- Ag₂TeCl₆ (R3̄, #148), two-dimensional structure, 2-layer: LDA IP 7.0 eV